DFT results

germanium(IV) oxide (GeO2), (001)-cut slab, thickness ≈ 7 Å by HSE06@PBE → electron affinity χ 6.49 eV